DFT results

compound & system & functional & remark & total spin moment m$_s$ of the cell [Bohr magnetons] & maximum atom-resolved spin moment [Bohr magnetons] \\
\hline
naquite (FeSi) & Ir substitutional on Si (Ir$_{Si}$), Ir doping level: 12.5% & r2SCAN & doubtful: the moment doesn't fit the electron count, so bands are partly filled on this k-mesh & 13.39 & 2.340 \\